First-principles data

r2SCAN run on 6H-perovskite Ba3MgSb2O9(10-10) surface, outermost layer a half-occupied layer of Ba2Mg2, subsurface O, from the bulk band edges finished: electron affinity (EA) = 0.82 eV
HSE06 run on SmBO3 [P-1], (010) surface, ending in O over O and SmB, from the bulk band edges (remark: 4f levels left out) finished: electron affinity (EA) = 1.42 eV
HSE06 run on BaUO4 (barium uranate) [Pbcm, #57], (102) surface plane, outermost layer O, subsurface O and 2 O, from the bulk band edges finished: electron affinity (EA) = 3.02 eV
HSE06 run on Zn2TeSe [Cm], (30-1) surface, ending in Zn over Zn3Te2Se2, from the bulk band edges finished: electron affinity (EA) = 3.66 eV